Calculated properties

When V_In^{0} (site 1 of 7) in In7N6As (P1) (28-atom cell, chemical potentials of the pure elements) is calculated with r2SCAN+D4, the defect formation energy is 1.9 eV.

When a (100) slab of strontium gallium nitride SrGaN (P4/nmm) (slab thickness = 13.2 Å) is calculated with DFT-r2SCAN, the work function φ is 2.8 eV.

When a (101) film of Mg2HfZn3 (about 12 Å thick ({310} on the underlying cubic axes)) is calculated with DFT-r2SCAN, the work function φ is 4.1 eV.

We ran DFT-HSE06 on ordered MgTe0.75S0.25 (Cm) and found that its ΘD (elastic) is 218.1 K.